Calculated properties

| Crystal | System | Theory | Remark | Bader charge on the attacked P atom [e] | QTAIM charge of the leaving O atom [e] |
|---|---|---|---|---|---|
| phosphosilicate glass with one P to eight Si (modelled as Si32P4O74) | reaction P-O + NH3 → P-NH2 + H-O of one molecule with one P-O bond, at one 1.55 Å bond picked as typical, with the attacked P bonded to 4 O, and the leaving O to 1 P and 1 Si at an angle of 147° to the bond, before the molecule comes | r²SCAN+rVV10 | the glass is a bond-switching model | 3.77 | -1.60 |